Simulation summary

Task: estimate the r²SCAN result for Nb11MoSb4 (space group P-4m2).
Answer: net magnetic moment μ 0.00 μB per atom